DFT results

* SrRh2O6 (space group P-31m): r2SCAN lattice parameter a 5.183 Å, cell length c 5.339 Å, ρ_calc 5.206 g/cm³, mean nearest-neighbour distance 2.011 Å, minimum atomic pair distance r_min 1.948 Å
* Pd8AuZn2 (space group C2/m), (100) face, 13.1 Å thick film: HSE06 computed E_gap 0.00 eV
* chromium phosphide (space group P-6m2), S_{P} defect, doped with 12.5% sulfur: r2SCAN mean density of states in a window of roughly ±0.4 eV centred on E_F 0.519 states/eV per atom
* LiCrSe2 (space group R-3m), (11-20) surface, 14.6 Å film: PBEsol+U maximum spin magnetic moment on a single atom 3.468 μ_B
* Ba2CdP2 (space group Cmc2_1): PBEsol E_form -0.91 eV/atom
* Hf3SnS8 (space group P2/m), La substituting for Hf (site 1 of 2), 1 in 6: MS-B86bl (remark: doubtful: it includes the strain energy of another functional's geometry) substitutional energy 1.15 eV
* CdHg2S3 (space group Cm), neutral Hg vacancy, 30-atom cell, from the pure elements: HSE06 (remark: doubtful: it includes the strain energy of another functional's geometry) formation enthalpy 3.56 eV
* Mg5ZnO6 (space group R32): mBJ computed largest energy gap near the Fermi level 4.787 eV, computed energy separation between the highest filled and lowest empty states 4.787 eV
* Fe5Co3B8 (space group Cm), Cu_{Fe} defect (site 2 of 4), 1 in every 10 substituted: PBEsol mean density of states in a window of roughly ±0.4 eV centred on E_F 0.714 states/eV per atom, spin polarization around the Fermi energy -43.67 %, total magnetic moment per cell 6.929 μ_B, maximum spin magnetic moment on a single atom 1.081 μ_B
* FeRh2In (space group Fm-3m), (110) face, 8.7 Å thick film: HSE12s computed E_gap 0.00 eV
* YZr2Zn9 (space group R-3m): r2SCAN mean density of states in a window of roughly ±0.4 eV centred on E_F 0.626 states/eV per atom
* Rb3HCl2 (space group P-3m1), (11-20) surface, 9.0 Å film: mBEEF EA 1.00 eV
* UHg2 (space group P6/mmm), (11-20) face, 10.1 Å thick film: r2SCAN net spin moment 1.15 μB/atom
* InGa4N5 (space group Cm), Mn_{Ga} defect (site 3 of 4), 1 in every 12 substituted: r2SCAN substitutional energy 1.22 eV
* δ′-niobium nitride (space group P6_3/mmc), Se_{N} defect, 1 in every 18 substituted: optB88-vdW (remark: doubtful: it includes the strain energy of another functional's geometry) substitutional energy 5.46 eV
* BaIn3Bi (space group I4mm), (100) face, 4.9 Å thick film: PET-OMAD-S (machine-learned potential) (remark: doubtful: the cells may differ in a second way, such as a distortion that only some of them made, so their differences needn't come from the stated change) γ_surf 0.42 J/m²
* B4PAs2Sb (space group Cm): HISS+SOC computed E_gap 1.66 eV
* Hg2SiS4 (space group I-4): PBEsol lattice parameter a 5.392 Å, cell length c 10.81 Å
* Sr4Mg4GaSiSn2 (space group Pm): PBEsol E_form -0.49 eV/atom
* ZrMoSeTe3 (space group P3m1), Mo_{Zr}× defect, supercell size: 24 atoms: r2SCAN mean density of states in a window of roughly ±0.4 eV centred on E_F 0.401 states/eV per atom
* RbCrI3 (space group C2/m), (100) face, 6.8 Å thick film: HSE12 maximum spin magnetic moment on a single atom 3.840 μ_B
* MgY3Pd2CuAl2 (space group Amm2), (010) surface, 18.5 Å film: HSE06 computed E_gap 0.00 eV
* LaCrS3 (space group Pnma), (001) face, 13.0 Å thick film: r2SCAN VBM depth below vacuum 4.83 eV
* Zr2PdS4 (space group I41/amd), neutral S interstitial, 28-atom cell, from the pure elements: LDA (remark: doubtful: it includes the strain energy of another functional's geometry) formation enthalpy 0.06 eV